Computed values

Formula & Space group & Case & Functional & Remark & Result \\
\hline
HfZrO4 (hafnium zirconium oxide) & No. 4 & interstitial K, ordered alloy & r2SCAN with HSE06 band edges & a lower state may be missing; the carriers may be the host's own; a further charge may be stable & highest stable charge 1 e; lowest stable charge 0.00 e \\
MgAl2O4 spinel & - & substitutional Ni impurity at the Al site & r2SCAN with HSE06 band edges & a further charge may be stable; this method missed its lab check & highest stable charge 1 e; lowest stable charge -1 e \\
Mg3CdTe4 (magnesium cadmium telluride) & No. 215 & substitutional Ge impurity at the Te site, ordered alloy & r2SCAN+rVV10 with HSE06 band edges & a further charge may be stable; a charge may not be stable & highest stable charge 4 e \\